Computed values

Formula & Symmetry & Theory & Hole mass (along c) [m_e] & Hole mass (along b) [m_e] & Hole mass (along a) [m_e] \\
\hline
Rb2HfSeS2 & Cmcm & r2SCAN+rVV10 & 0.61 & 0.67 & 14 \\